DFT results

## In1 Na1 S4 Zn2 (R-3m)
a fit to the RPA's screening (on r2SCAN's bands) results
range-separation parameter: 1.26 Å⁻¹